Simulation summary

Crystal, Symmetry, System, Theory, Remark, Result, experiment
body-centered cubic Au, -, -, r2SCAN meta-GGA, doubtful, density 18.62 g/cm³, Au (Fm-3m): density = 19.3 g/cm³ (pure)
SnInCo2Fe8, No. 139, -, r2SCAN meta-GGA, -, density 8.391 g/cm³; mean distance to the nearest neighbour 2.531 Å; lattice constant a 4.288 Å; lattice constant c 17.18 Å; mean distance from the In site to its 14 nearest neighbours 2.859 Å, -
In2S3, No. 70, -, GGA-PBEsol, -, density 4.777 g/cm³; mean distance to the nearest neighbour 2.568 Å; lattice constant a 7.490 Å; lattice constant b 10.72 Å; lattice constant c 22.57 Å; mean distance from the In site to its 6 nearest neighbours 2.635 Å, "In2S3 (β, I41/amd): density = 4.613 g/cm³ (single crystal)"
Cd3ZnBe4Se8, No. 1, -, r2SCAN meta-GGA, -, density 5.141 g/cm³; mean distance to the nearest neighbour 2.328 Å; lattice constant a 6.461 Å; lattice constant b 6.741 Å; lattice constant c 7.939 Å; mean distance from Zn to its 4 nearest neighbours 2.483 Å, -
GaAlIn2Te4, No. 121, -, r2SCAN meta-GGA, -, density 5.562 g/cm³; mean distance to the nearest neighbour 2.775 Å; lattice constant a 8.802 Å; lattice constant c 6.448 Å; mean distance from the Te site to its 2 nearest neighbours 2.628 Å, -
PdNi3Nb4Hf4, No. 107, -, r2SCAN meta-GGA, -, density 11.09 g/cm³; mean distance to the nearest neighbour 2.687 Å; lattice constant a 4.750 Å; lattice constant c 18.16 Å; mean distance from Pd to its 14 nearest neighbours 2.951 Å; mean distance from Ni to its 14 nearest neighbours 2.940 Å, -
In2CuTi2Zr, No. 139, -, r2SCAN meta-GGA, -, density 7.246 g/cm³; mean distance to the nearest neighbour 2.872 Å; lattice constant a 4.236 Å; lattice constant c 24.53 Å; mean distance from the Cu site to its 12 nearest neighbours 2.837 Å, -
TiPdGe, P63/mmc, -, r2SCAN meta-GGA, -, density 8.228 g/cm³; mean distance to the nearest neighbour 2.606 Å; lattice constant a 4.335 Å; lattice constant c 5.627 Å; mean distance from the Pd site to its 11 nearest neighbours 2.760 Å, -
GaMoHf, No. 74, -, r2SCAN meta-GGA, -, density 11.05 g/cm³; mean distance to the nearest neighbour 2.770 Å; lattice constant a 5.242 Å; lattice constant b 5.269 Å; lattice constant c 7.490 Å; mean distance from the Mo site to its 6 nearest neighbours 2.632 Å, -
Mg4Cu4SnSb3, P-43m, -, GGA-PBEsol, -, density 5.943 g/cm³; mean distance to the nearest neighbour 2.663 Å; lattice constant a 6.157 Å; mean distance from Sn to its 4 nearest neighbours 2.657 Å; mean distance from Sb to its 4 nearest neighbours 2.669 Å, -
TiNbTaSi6, No. 3, -, r2SCAN meta-GGA, -, density 6.320 g/cm³; mean distance to the nearest neighbour 2.560 Å; lattice constant a 4.750 Å; lattice constant b 6.567 Å; lattice constant c 4.763 Å; β of the conventional cell 119.9 °, -
ordered SnSe0.5S1.5, No. 5, -, r2SCAN meta-GGA, -, density 3.820 g/cm³; mean distance to the nearest neighbour 2.434 Å; lattice constant a 11.59 Å; lattice constant b 5.931 Å; lattice constant c 6.026 Å; β of the conventional cell 120.0 °, -
Au3C, No. 166, -, r2SCAN meta-GGA, -, density 12.97 g/cm³; mean distance to the nearest neighbour 2.129 Å; lattice constant a 6.021 Å; lattice constant c 7.377 Å; mean distance from the Au site to its 2 nearest neighbours 2.129 Å, -
SnCoMnTi, No. 216, +1.5% biaxial strain in the (001) plane, r2SCAN meta-GGA, -, density 8.357 g/cm³; mean distance to the nearest neighbour 2.626 Å; shortest distance from Mn to its first shell of neighbours 2.626 Å; longest distance from Mn to its first shell of neighbours 2.626 Å; strain normal to the (001) plane -0.987 %, -
Ti3AuN, Pm-3m, +1% biaxial strain in the (001) plane, r2SCAN meta-GGA, -, density 8.368 g/cm³; mean distance to the nearest neighbour 2.227 Å; shortest distance from N to its first shell of neighbours 2.035 Å; longest distance from N to its first shell of neighbours 2.079 Å; strain normal to the (001) plane -1.122 %, -
VSTe, No. 187, -, r2SCAN+D3(BJ), -, density 5.499 g/cm³; mean distance to the nearest neighbour 2.541 Å; lattice constant a 3.372 Å; lattice constant c 12.92 Å; mean distance from the V site to its 6 nearest neighbours 2.541 Å, -